First-principles data

We ran r²SCAN on Fe2Rh3 in P-3m1, trigonal and found that its zz component of the Fe electric-field-gradient tensor in its principal axis system is -1.64 ×10²¹ V/m² and its electric field gradient asymmetry η at the iron nucleus is 0.00.
We ran HSE06 on Al2Te2BrCl in Cm, monoclinic and found that its calculated bandgap is 2.92 eV.
We ran r²SCAN on IrPdSi in Pnma, orthorhombic and found that its CIELAB lightness is 77, its CIE a* is 0.00, its color parameter b* is 3 and its C* (CIELAB color) is 3.
We ran r²SCAN on La4Cu3Au in Pmm2, orthorhombic and found that its closest Cu–Cu contact distance is 2.75 Å, its NN Cu–Au separation is 2.87 Å, its NN La–Cu separation is 2.96 Å and its NN La–Au separation is 3.14 Å.
When TiRuAl2 in F-43m, cubic is calculated with r2SCAN+SOC, the spin splitting of the valence band is 0.00 meV, the conduction-electron spin splitting is 0.00 meV and the conduction-band spin-splitting coefficient α is 0.11 eV Å.
We ran r²SCAN on Sr4PdIn3 in Pmm2 and found that its E_f is -0.55 eV/atom.
We ran r2SCAN+rVV10 on C12H9ClMnN8 in P-1, triclinic and found that its electron effective mass along a direction 11° from [111] is 9.0 mₑ and its electron effective mass along a direction 24° from [11−1] is 23 mₑ.
We ran r²SCAN on A15 V3As and found that its reflectance trough wavelength is 740 nm and its reflectance at the dip is 60 %.